{"formula": "Mn4Pd4BiSb3", "sg": "P-43m", "xc": "DFT-PBEsol", "theoretical band gap [eV]": 0.00}
{"formula": "Be2CuAlTe4", "sg": "I-42m", "case": "at 4.5 GPa", "xc": "HISS", "theoretical band gap [eV]": 2.54}
{"formula": "ordered ZnS0.5Se0.5", "sg": "P3m1", "xc": "LDA+U", "theoretical band gap [eV]": 1.87}
{"formula": "Sc4S4TeSe", "sg": "Imm2", "xc": "DFT-HSE06", "theoretical band gap [eV]": 2.53}
{"formula": "ordered PtSe1.2Te0.8", "sg": "P3m1", "case": "at 1 GPa", "xc": "BEEF-vdW", "theoretical band gap [eV]": 0.00}
{"formula": "MnBeZn2O4", "sg": "I-42m", "xc": "CAM-B3LYP", "theoretical band gap [eV]": 5.49}
{"formula": "elemental chlorine", "sg": "Cmce", "case": "at 2 GPa", "xc": "LDA (VWN)", "theoretical band gap [eV]": 2.43}
{"formula": "Hf2Ti2Se5S3", "sg": "P1", "xc": "HISS", "theoretical band gap [eV]": 0.99}